Calculated properties

* amorphous Ta32Zr31Hf25Si12 oxide: r2SCAN+rVV10 (remark: a learned potential made the glass) Cahill-Pohl minimum thermal conductivity at room temperature 0.84 W m-1 K-1, Cahill–Pohl κ_min in the high-temperature limit 0.92 W m-1 K-1, speed of sound (longitudinal) 4.46 km s⁻¹, shear wave velocity 2.40 km s⁻¹
* non-crystalline hafnium yttrium lanthanum oxynitride (Hf0.76Y0.18La0.06O1.276N0.403): r2SCAN+rVV10 (remark: a learned potential made the glass) Cahill-Pohl minimum thermal conductivity at room temperature 0.86 W m-1 K-1, Cahill–Pohl κ_min in the high-temperature limit 0.94 W m-1 K-1, speed of sound (longitudinal) 4.67 km s⁻¹, shear wave velocity 2.45 km s⁻¹
* non-crystalline Se0.49Ge0.3As0.21: r2SCAN+rVV10 (remark: a learned potential made the glass; its conductivities tend to be high) Cahill-Pohl minimum thermal conductivity at room temperature 0.33 W m-1 K-1, Cahill–Pohl κ_min in the high-temperature limit 0.33 W m-1 K-1, speed of sound (longitudinal) 2.61 km s⁻¹, shear wave velocity 1.46 km s⁻¹
* amorphous As34Ag21Se23S22: r2SCAN+rVV10 (remark: a learned potential made the glass; its conductivities tend to be high) Cahill-Pohl minimum thermal conductivity at room temperature 0.38 W m-1 K-1, Cahill–Pohl κ_min in the high-temperature limit 0.39 W m-1 K-1, speed of sound (longitudinal) 2.90 km s⁻¹, shear wave velocity 1.42 km s⁻¹
* non-crystalline carbon-hydrogen (53 at.% C and 47 at.% H, ρ = 1.715 g/cm³): r2SCAN+rVV10 (remark: a learned potential made the glass) Cahill-Pohl minimum thermal conductivity at room temperature 1.8 W m-1 K-1, Cahill–Pohl κ_min in the high-temperature limit 2.8 W m-1 K-1, speed of sound (longitudinal) 8.46 km s⁻¹, shear wave velocity 4.52 km s⁻¹
* non-crystalline Ge0.48Te0.39As0.13: r2SCAN+rVV10 (remark: a learned potential made the glass; its conductivities tend to be high) Cahill-Pohl minimum thermal conductivity at room temperature 0.34 W m-1 K-1, Cahill–Pohl κ_min in the high-temperature limit 0.35 W m-1 K-1, speed of sound (longitudinal) 2.80 km s⁻¹, shear wave velocity 1.54 km s⁻¹
* non-crystalline Ge0.49S0.36Sb0.15: r2SCAN+rVV10 (remark: a learned potential made the glass; its conductivities tend to be high) Cahill-Pohl minimum thermal conductivity at room temperature 0.47 W m-1 K-1, Cahill–Pohl κ_min in the high-temperature limit 0.48 W m-1 K-1, speed of sound (longitudinal) 3.44 km s⁻¹, shear wave velocity 1.97 km s⁻¹
* amorphous Sb34As20Se46: r2SCAN+rVV10 (remark: a learned potential made the glass; its conductivities tend to be high) Cahill-Pohl minimum thermal conductivity at room temperature 0.28 W m-1 K-1, Cahill–Pohl κ_min in the high-temperature limit 0.29 W m-1 K-1, speed of sound (longitudinal) 2.35 km s⁻¹, shear wave velocity 1.28 km s⁻¹
* non-crystalline silicon-nitrogen-hydrogen (65 at.% Si, 16 at.% N and 19 at.% H, ρ = 2.004 g/cm³): r2SCAN+rVV10 (remark: a learned potential made the glass) Cahill-Pohl minimum thermal conductivity at room temperature 1.1 W m-1 K-1, Cahill–Pohl κ_min in the high-temperature limit 1.3 W m-1 K-1, speed of sound (longitudinal) 6.82 km s⁻¹, shear wave velocity 4.15 km s⁻¹
* amorphous Zn78Ga22 oxide: r2SCAN+rVV10 (remark: a learned potential made the glass) Cahill-Pohl minimum thermal conductivity at room temperature 0.93 W m-1 K-1, Cahill–Pohl κ_min in the high-temperature limit 1.0 W m-1 K-1, speed of sound (longitudinal) 5.05 km s⁻¹, shear wave velocity 2.48 km s⁻¹
* non-crystalline hafnium lutetium strontium oxynitride (Hf0.85Lu0.09Sr0.06O0.758N0.758): r2SCAN+rVV10 (remark: a learned potential made the glass) Cahill-Pohl minimum thermal conductivity at room temperature 0.86 W m-1 K-1, Cahill–Pohl κ_min in the high-temperature limit 0.95 W m-1 K-1, speed of sound (longitudinal) 4.63 km s⁻¹, shear wave velocity 2.47 km s⁻¹
* non-crystalline Zr0.67Ge0.05Te0.28Ox: r2SCAN+rVV10 (remark: a learned potential made the glass) Cahill-Pohl minimum thermal conductivity at room temperature 0.89 W m-1 K-1, Cahill–Pohl κ_min in the high-temperature limit 0.99 W m-1 K-1, speed of sound (longitudinal) 4.86 km s⁻¹, shear wave velocity 2.65 km s⁻¹